Calculated properties

DD-RSH-CAM gives interstitial Au (Au_i) in InAl7N8 [Cm] (atomically ordered alloy) a minimum Au–N interatomic distance in charge state +4 of 2.11 angstrom, a minimum Au–N interatomic distance in charge state +1 of 1.99 angstrom and a minimum Au–N interatomic distance in charge state -1 of 2.06 angstrom.